Formula  Symmetry  Case  Theory  Eg (r2SCAN+U, 4f electrons included) [eV]
EuNbF6  P-1  U: 5, valence: 2  r²SCAN+U, with Eu²⁺ and U = 5 eV  0.68